{"formula": "monoclinic PtNi₃GeSi₃", "sg": "Pm", "case": "(001)-plane biaxial strain: -1%", "xc": "DFT-PBEsol", "cell parameter a [angstrom]": 5.215, "unit cell dimension b [angstrom]": 3.388, "c-axis lattice parameter [angstrom]": 5.805, "theoretical density [g cm⁻³]": 8.548, "mean nearest-neighbour distance [angstrom]": 2.315, "shortest Ni–X distance (X in the first shell) [angstrom]": 2.234}
{"formula": "hexagonal Ga₂ScN₃", "sg": "P6₃mc", "case": "+1.6% uniaxial strain parallel to [112̄0]", "xc": "DFT-PBE", "cell parameter a [angstrom]": 3.318, "c-axis lattice parameter [angstrom]": 15.95, "theoretical density [g cm⁻³]": 4.896, "mean nearest-neighbour distance [angstrom]": 1.993, "shortest Ga–X distance (X in the first shell) [angstrom]": 1.966, "longest Ga bond length in the first coordination shell [angstrom]": 2.023}